First-principles data

Q: What does r2SCAN+rVV10 give for a free-standing ZrO2 slab (parent phase: non-polar orthorhombic Pbcn, orientation: (001), cation layers: 6) (indexed on a 5.0 × 5.6 × 5.2 Å cell, bare) (remark: not checked against measurements; the Pbcn crystal isn't quite a minimum; the film left that phase as it relaxed, and what it became depends on the search)?
A: The surface excess stress per side of the slab, parallel to the 5.03 Å cell axis (negative if compressive) is -2.52 N/m, the half the slab's total excess 2D stress perpendicular to the 5.03 Å lattice vector (tensile positive) is 9.86 N/m and the excess shear stress abs(σ12) per slab surface (axis 1 along the 5.03 Å lattice vector) is 0.00 N/m.